DFT results

TlBiO2 (Pbcm) / r²SCAN / calculated E_g^dir 1.80 eV
Sn2Zn2Sb3As (C2) / HSE / calculated E_g^dir 0.46 eV
MgI2 (magnesium iodide) (Ibam) / HSE06+D3 / calculated E_g^dir 4.55 eV / calculated E_g^SOC 4.27 eV / density 4.10 g/cm³ / decomposition energy ΔE_d (compound minus competing phases) 118 meV atom⁻¹ [expt.: MgI2 (hexagonal, P-3m1): density 4.43 g/cm³]
gamma-germanium telluride / r2SCAN+rVV10 / calculated E_g^dir 0.29 eV
GaLiGe2P4 (I-42m) / HSE / calculated E_g^dir 1.32 eV
SnHgAg2S4 (I-42m) / HSE / calculated E_g^dir 0.95 eV [expt.: SnHgAg2S4 (wurtzite-stannite, Pmn21): band gap 1.32 eV]
NbTaLi2O6 (R3) / HSE / calculated E_g^dir 5.22 eV / density 6.06 g/cm³ / decomposition energy ΔE_d (compound minus competing phases) 2 meV atom⁻¹
AlBeMgAgTe4 (I-4) / HSE / calculated E_g^dir 2.86 eV / density 4.84 g/cm³
AgAu4I4Br (I212121) / HSEsol / calculated E_g^dir 2.53 eV / density 6.54 g/cm³
Ta2BeO4 (P63/mmc) / HSE / calculated E_g^dir 2.79 eV / calculated E_g^SOC 2.55 eV / density 9.97 g/cm³ / decomposition energy ΔE_d (compound minus competing phases) 160 meV atom⁻¹
Bi3(TeO6)(BO3) (P63) / HSE / calculated E_g^dir 4.24 eV / density 7.59 g/cm³ / decomposition energy ΔE_d (compound minus competing phases) -45 meV atom⁻¹
Zn2GeSiN4 (I-4) / HSE / calculated E_g^dir 4.02 eV / density 5.54 g/cm³ / decomposition energy ΔE_d (compound minus competing phases) 12 meV atom⁻¹